{"compound": "clean Pt(111)", "system": "ordered monolayer of the carboxylic acid C11H5F17O2 (R-COOH → RCOO* + ½ H2, R = 1H,1H,2H,2H-perfluorodecyl), 3 molecules per square nanometre, with 1 in the computational cell", "method": "BEEF-vdW on rev-vdW-DF2 geometries", "remark": "this kind of calculation missed its lab check; such changes were mostly too negative", "work function shift ΔΦ on coating [eV]": 0.11}